short-circuited W(110)/Pca2_1-HfO2(001)/W(110) heterostructure, t = 10 cation planes, bcc W electrode adopting the film lattice, abrupt interfaces, monodomain, P counted from cubic fluorite, cation planes counted from the interface P points away from / r2SCAN+rVV10 (remark: not checked against measurements) / Bader charge averaged over the cations in cation plane 1 2.44 e / Bader charge averaged over the cations in cation plane 2 2.65 e / Bader charge averaged over the cations in cation plane 3 2.65 e / Bader charge averaged over the cations in cation plane 4 2.65 e / Bader charge averaged over the cations in cation plane 5 2.65 e / Bader charge averaged over the cations in cation plane 6 2.66 e
In4 cluster adsorbed on clean TaC(100), lowest total energy among the structures sampled, no cluster-surface reaction / RPBE (remark: the same calculation in r2SCAN+rVV10 missed its lab check; a cluster changed between flat and heaped in this method) / binding energy per atom relative to isolated adatoms (positive = bound) 0.34 eV / adatom detachment energy (one atom, final state an isolated adatom) 0.54 eV / E_bind per atom, free-atom reference (positive = stable) 2.03 eV / binding energy relative to separate adsorbed clusters of 2 and 2 atoms (positive if bound) 0.38 eV
H in place of one Ti atom 5.1 Å below the Si/Ti-terminated TiSi(210) surface, axes b < c < a, H sits at the side of the vacancy, whose formation is included / BEEF-vdW on rescaled rev-vdW-DF2 geometries (remark: the same calculation in rev-vdW-DF2 missed its lab check on pure metals) / substitutional formation energy of H on the Ti site relative to ½ H2(g) and bulk Ti 3.44 eV
amorphous SiO2 surface at a coverage of 4.1 OH per nm², surface O atom (bonded to Si, and to B of the adsorbate; 0.5 Å below the adsorbate-free surface's top heavy atom; one of 2 alike) beside the adsorbed product of the step O-H* + O-B(OH)2* → (O)2B(OH)* + H2O (earlier: BCl3 binds at O-H and loses Cl as HCl, then H2O replaces the grafted group's Cl with OH, releasing HCl (twice)), θ = 0.69 nm⁻² / HSE06 ΔSCF on r2SCAN+rVV10 geometries (remark: its lab check passed, but had no case like this; one small patch, and a learned potential made the glass; the surface is metastable, as it has a lower form; the product may have lower forms) / BE(O 1s) relative to E_vac of the surface prior to adsorption (single-line experimental calibration) 538.58 eV / ΔBE(O 1s) vs. the substrate peak 0.41 eV
sapphire (Al2O3), C-Ga pair (C_Al–Ga_Al), charge 0, spin 1/2, about C1 symmetry, nucleus: C with 3 O at 1.38 to 1.39 Å, part of the defect and with the most spin / DFT-HSE06 (remark: this charge is never the stable one) / ¹³C isotropic hyperfine parameter a_iso 368 MHz / dipolar part of the ¹³C hyperfine interaction, (A∥ − A_iso)/2 79.7 MHz / net unpaired spin inside the atomic Voronoi polyhedron 0.668 electrons / s-orbital spin population in the atom's PAW sphere 0.061 electrons / site-projected net spin of p character (PAW sphere) 0.395 electrons
hydroxylated tetragonal SrTiO3(001), SrO-ended, with 3.3 OH that bridge two Sr and 3.3 lattice OH per nm², band of the Ti-O stretch of OH bonded to two Sr and Ti (mixed with the symmetric Sr-O stretch of OH bonded to two Sr and Ti; skeletal bend at OH bonded to two Sr and Ti; 3 modes per cell), 1.2 nm² cell / r2SCAN+rVV10 (remark: such values missed their lab check in r2SCAN+rVV10; the real surface's full reconstruction is left out; less sure, as it couples to atoms that were held) / intensity-weighted mean harmonic frequency 471 cm^-1 / harmonic band position after H → D exchange 456 cm^-1
CH2CHCH2* + O* -> CH2CHCH* + OH* on Ir (100) / harmonic transition-state theory on rev-vdW-DF2 (remark: this method missed its lab check on barriers) / log10 k_fwd (s⁻¹ per site, unit coverages) at 200 °C 4.8 / log10 k_fwd (s⁻¹ per site, unit coverages) at 300 °C 6.1 / log10 k_fwd (s⁻¹ per site, unit coverages) at 400 °C 7.1 / log10 of the backward rate constant in site⁻¹ s⁻¹ at 300 °C and unit coverages 2.6
layered hexagonal (held flat) AlN with Li on 2.08% of the cation sites and Ti on 4.17% of the cation sites, stress-free, one quasi-random Al45Ti2LiN48 cell / DFT-PBEsol (remark: not checked against measurements) / ΔE relative to wurtzite 136.2 meV per formula unit
clean germanium (100) surface with p(2×2) dimer buckling, band of the antisymmetric C-H stretch of CH3 bonded to N (the lower in wavenumber of 2 such; 2 modes per cell) at the reacting site after the step Hf(NMe2)4 → Hf(NMe2)3* + NMe2*, lateral cell size 1.3 nm² / rev-vdW-DF2 (remark: the product may have lower forms) / intensity-weighted mean harmonic frequency 2912 cm^-1
interstitial-type In defect near the boundary of non-crystalline HfO2 on non-crystalline InGaZn4O7, 2.7 Å into the amorphous HfO2 from interface 1, bonded to 5 O at charge +3, bonded to 2 Hf + 3 O at charge +1 / DFT-HSE06 (remark: one site in one model; this method missed its lab check) / isotropic HFCC (115In) of the atom with the largest spin population, charge state +2 8180.9 MHz
rhombohedral Bi2Se3 (#166), Pd in an interstitial position (Pd_i) / DD-RSH-CAM (remark: a lower state may be missing; a further charge may be stable; a charge may not be stable; this method missed its lab check) / most positive stable charge 2 e
amorphous In-Ga-Zn oxide (In:Ga:Zn = 2:3:1), In atom (neighbours O at 2.08, 2.14, 2.16, 2.21, 2.41 and 2.43 Å; nearest metal Ga at 3.08 Å; 5.07 Å from the defect) at an O vacancy with one H 3.4 Å away (charge 0; as H on metal; the missing O was bonded to 2 In and 2 Ga; the metals nearest to the vacant site are In at 2.2 Å, In at 2.3 Å, Zn at 2.4 Å, In at 2.7 Å and Ga at 3.2 Å) / LAK on r2SCAN geometries (remark: not checked against measurements; a learned potential made the glass; the isotropic part lacks core polarization; this form is never the stable one in HSE06) / ¹¹⁵In isotropic hyperfine coupling constant 83.0 MHz / ¹¹⁵In hyperfine interaction along the principal axis of weakest coupling 82.0 MHz / principal value of A(¹¹⁵In) with the second-largest magnitude 82.0 MHz / principal ¹¹⁵In hyperfine coupling constant of greatest magnitude 84.0 MHz
amorphous HfO2 on single-layer WS2, Hf atom (bonded to 6 O at 2.05 to 2.23 Å; 2.4 Å from the defect's centre; 5.6 Å into the amorphous HfO2 from the interface) at an O vacancy (charge +2; 6.2 Å into the amorphous HfO2 from the interface) in a stack / PBEsol ΔSCF on HSE06+D3(BJ) geometries (remark: atoms' shifts narrowly missed their lab check; one small model of the interface; includes a wider rearrangement of the stack; the frozen core made Hf's shifts 21% too large in test molecules) / Hf 4f core-level shift relative to the same atom in the defect-free structure 0.69 eV / contribution of initial-state effects to the hafnium 4f XPS shift compared with the same atom without the defect 0.73 eV / Hf 4f chemical shift due to final-state effects, relative to the same atom in the defect-free system -0.04 eV
cubic Y2O3, Si-Zr pair (Si_Y–Zr_Y), charge -1, C1 symmetry, local vibrational mode: the 2nd highest of 2 found about its light atoms, mainly a stretch of O-Si / DFT-r2SCAN (remark: its lab check passed, but had no case like this) / harmonic vibrational frequency shift on substituting ³⁰Si for the defect's ²⁸Si -5.3 cm^-1 / harmonic isotopic shift on replacing ¹⁶O with ¹⁸O at a site 1.72 Å from the defect's Si -22.8 cm^-1
zinc-blende CdTe (F-43m), P on Te's site next to P on Te's site, charge +1, C2v symmetry, atom: the other of the defect's two P, with 1 P and 3 Cd as neighbours / DFT-r2SCAN / on-site IFC along the stiffest principal axis (rest of the lattice fixed) 13.6 eV/Å² / second-largest eigenvalue of the single-atom Hessian (all other atoms frozen) 8.16 eV/Å² / on-site force constant along the softest direction (all other atoms fixed) 4.15 eV/Å²
a-InGaZnO (In:Ga:Zn = 10:1:1), O atom (bonded to 4 In; 3.36 Å from the defect) at interstitial H (charge +1; as a hydroxyl; nearest metals In at 2.4 Å, In at 2.6 Å, In at 2.7 Å, In at 2.8 Å and In at 3.1 Å) / LAK on r2SCAN geometries (remark: such values missed their lab check; a learned potential made the glass; the sign means little, as η is near 1) / ¹⁷O quadrupolar coupling constant C_Q 2.72 MHz
aqueous cleavage of the Sn-O bond of Sn(CH3)2(OH)-OSn(OH)2CH3 (a cluster model of a tin-oxo resist) by acid hydrolysis with H3O⁺, extra explicit H2O: 3, etchant: 1 mol/L, reaction type: hydrolysis / LC-ωPBE-D3(BJ)/SMD//B3LYP-D4 (remark: this method missed its lab check; rough, as its top isn't a saddle; the metal has fewer neighbors than in many solids, so may react far more easily than its film; the metal may hold too few waters; ωB97M-V's barriers on metals are below measured ones; forms with a further bridge, which can be much lower, were left out) / Gibbs free energy of activation ΔG‡ at 25 °C for the greatest climb from the reactants or any previously reached minimum 33.0 kJ mol⁻¹ / log10(k_Eyring/s⁻¹) per bond at 25 °C with 1 mol/L etchant 7.0
the third transition state in the aqueous cleavage of the Si-N bond of SiCl(OH)2-NHSiH3 (a cluster model of nitride with leftover Cl) by HO2⁻ (keeping its O-O bond), 3 further explicit waters, etchant at 1 mol/L, associative path; at this point: H transfer / B3LYP-D4/C-PCM / Si–N(leaving group) distance 2.014 Å / magnitude of the unstable-mode frequency 489 cm^-1
HfSiO4 (#141), substitutional Ni impurity at the Hf site (Ni_Hf), charge 0, spin 1, about C1 symmetry, nucleus: Si with 4 O at 1.61 to 1.64 Å, 3.58 Å from the atom with the most spin / r2SCAN on HSE06 geometries (remark: the isotropic part lacks core polarization) / isotropic part of the ²⁹Si hyperfine tensor -6.09 MHz / ²⁹Si dipolar hyperfine coupling T (A∥ = a_iso + 2T) -0.81 MHz
amorphous indium-zinc oxide (1:5 In:Zn), Zn atom (bonded to 4 O; 3.45 Å from the defect) at an O vacancy holding one H (charge +1; as H on metal; the missing O was bonded to 1 In and 3 Zn; nearest metals Zn at 2.0 Å, Zn at 2.2 Å, In at 2.6 Å, Zn at 2.7 Å and Zn at 3.2 Å) / LAK on r2SCAN geometries (remark: such values missed their lab check; a learned potential made the glass) / nuclear quadrupole coupling constant C_Q of ⁶⁷Zn 11.1 MHz
MoSi2 (#139), substitutional Be impurity at the Si site (Be_Si) / optB86b-vdW on r2SCAN geometries (remark: not checked against measurements; may not be converged with the cell's size) / heat of solution of beryllium (references: bulk Be and bulk Si) 0.46 eV
bixbyite In2O3 (Ia-3), N on O's site next to interstitial H, net spin 1 μB at charge +3 and 0 μB at charge +2, in a metastable form at charge +2 / HSE06 + one-dimensional multiphonon theory (remark: it has rearranged away from the named sites; one charge is never the lowest (negative U); a lower electronic state was found; the pair isn't bound at some charges; other routes probably dominate; such values missed their lab check badly, and real capture can be far faster) / direct MPE electron capture cross section at room temperature (initial charge +3) 7.3e-15 cm² / direct MPE electron capture cross section at 150 K (initial charge +3) 1.7e-14 cm² / direct MPE electron capture cross section at 450 K (initial charge +3) 4.3e-15 cm² / direct multiphonon electron capture coefficient at room temperature for the defect in charge state +3 1.8e-07 cm³/s / apparent activation energy for thermally activated electron capture, from σn(T) near 300 K, capture at charge +3 -0.03 eV
Ga vacancy near the interface of Si3N4 on polar Al0.25Ga0.75N, interface 1 (Si3N4 against metal-polar (0001) Al0.25Ga0.75N), 5.8 Å into Al0.25Ga0.75N, bonded to 4 N / DFT-r2SCAN (remark: one site in one model; the same calculation in HSE06 missed its lab check) / U_eff (q = -1) 0.49 eV / U_eff (q = -2) 0.39 eV
the reaction CH3OH* → CH2OH* + H* on Ru(0001) precovered with 2.9 CH2CHCH2 per nm², 1.02 nm² cell / optB88-vdW//rev-vdW-DF2 (remark: not checked against measurements) / reaction energy with each species adsorbed separately -0.03 eV
free-standing Hf0.5Zr0.5O2 slab (parent phase: tetragonal P42/nmc, orientation: (101), cation layers: 6), indexed on a 3.6 × 3.6 × 5.2 Å cell, Hf and Zr in alternate planes, with 2 H2O taken up on each face, doped with 2 Gd for Hf and 1 O vacancy per 45 Å² cell, dopants in the outermost cation layer at the face with the higher vacuum level before doping / LDA on r2SCAN+rVV10 geometries (remark: not checked against measurements) / E_sol (from bixbyite Gd2O3, releasing m-HfO2) -0.693 eV per Gd
wurtzite-structure GaN containing 16.7 at.% magnesium and 16.7 at.% titanium relative to total cations, film orientation (0001), biaxial strain 0%, one Ga32Mg8Ti8N48 SQS, switching path: uniform, via layered hexagonal / DFT (LDA) (remark: the same calculation in r2SCAN+rVV10 missed its lab check; real films switch at far lower fields) / intrinsic coercive field for forward switching, from the steepest slope of the energy path 28.0 MV/cm / intrinsic switching field from the maximum slope of the energy path, backward 28.1 MV/cm
reaction [Rh(H2O)6]³⁺ + C2O4²⁻ ⇌ [Rh(C2O4)(H2O)4]⁺ + 2 H2O in aqueous solution, ligand, in any protonation state: oxalate / ωB97M-V/SMD//B3LYP-D4 with no outer waters (remark: this method missed its lab check; the method's mean absolute error on like measurements is 9.3 log units) / log K for binding at 25 °C 27.9 / standard Gibbs free energy of reaction at 25 °C -159.5 kJ mol⁻¹
a 4-layer stack of GaS in AbbA CaaC AbbA BccB stacking, sites lettered from the bottom, anions in capitals / rev-vdW-DF2 with spin-orbit coupling (remark: not checked against measurements) / calculated band gap Eg 1.75 eV
Fe2 cluster adsorbed on clean GaN(10-10), lowest total energy among the structures sampled, no cluster-surface reaction / r2SCAN+rVV10 (remark: this method missed its lab check; the intact adatom is only metastable) / binding energy per atom relative to isolated adatoms (positive = bound) 0.30 eV / adatom detachment energy (one atom, final state an isolated adatom) 0.59 eV
h-BN, Be-C pair (Be_B–C_B), at the measured lattice, charge -1, spin 1/2, about Cs symmetry, nucleus: C with 3 N at 1.36 to 1.42 Å, part of the defect and with the most spin / r2SCAN on HSE06 geometries (remark: in a test radical the isotropic part was over 25% off the all-electron value) / ¹³C isotropic hyperfine parameter a_iso 115 MHz / dipolar part of the ¹³C hyperfine interaction, (A∥ − A_iso)/2 66.1 MHz
NH2 on the hydrogen-terminated diamond (111) surface (one H per top-layer C atom), associative (non-dissociative) adsorption at 1.14 nm⁻² / r2SCAN+rVV10 (remark: at best metastable, as a reacted form is lower in r2SCAN+rVV10) / Bader net charge on the adsorbed molecule or its fragments -0.06 e / ΔE_vac on adsorption 0.15 eV / modulus of the adsorbate's Hirshfeld-projected spin magnetic moment 0.89 Bohr magnetons
Re at the Cu(111)/TiN(111) coincidence interface with Ti-terminated TiN, ground-state solute site, one solute per 0.66 nm² of interface, lattice-matched at 4:3 surface cells with a 30° twist, TiN strained by -2.4% and -2.4% / DFT-r2SCAN (remark: an idealized interface, with no sites tried inside the TiN) / distance from the Re solute to the nearest Ti atom 2.41 Å / distance from the Re solute to the nearest Cu atom 2.48 Å / net atomic charge of the Re solute (Bader) -0.61 e / Voronoi volume of the Re solute 12.9 Å3